When Sr2Au6GeSi (space group Pmmn, orthorhombic) is calculated with DFT-r2SCAN, the enthalpy of formation is -0.5 eV per atom.